Simulation summary

SOGGA run on rhombohedral CaRuCu₂ in R3m, no. 160 finished: heat of formation = 0.29 eV/atom
r2SCAN+rVV10+SOC run on orthorhombic cesium germanium tribromide in Pnma, no. 62 finished: heat of formation = -1.39 eV/atom
rVV10 run on rhombohedral Ge₂SeTe in R3m, no. 160 finished: heat of formation = -0.15 eV/atom
OFR2 run on hexagonal CaRu₂Ga₃ in P6/mmm, no. 191 finished: heat of formation = -0.34 eV/atom
PBEsol run on BeAg2SnTe2Se2 in C2 finished: heat of formation = -0.23 eV/atom
PET-OMat-S+D3(BJ) (machine-learned potential) run on cubic LiYPtSi in F4̄3m, no. 216 finished: heat of formation = -0.88 eV/atom
r2SCAN+rVV10 run on monoclinic HfTaWMo in Pm, no. 6 finished: heat of formation = 0.03 eV/atom
r2SCAN+rVV10 run on Ta2Pd in P4/nmm finished: heat of formation = -0.27 eV/atom
rVV10 run on tetragonal Ta₂Te in P4/nmm, no. 129 finished: heat of formation = -0.15 eV/atom
r2SCAN run on MgZn4S2Se3 in R3m finished: heat of formation = -1.03 eV/atom
MS1 run on monoclinic Rb₂BaSn₂Te₄ in C2/m, no. 12 finished: heat of formation = -0.95 eV/atom
MACE-MPA-0+D3(BJ) (machine-learned potential) run on monoclinic RhClI₂ in C2/m, no. 12 finished: heat of formation = -0.71 eV/atom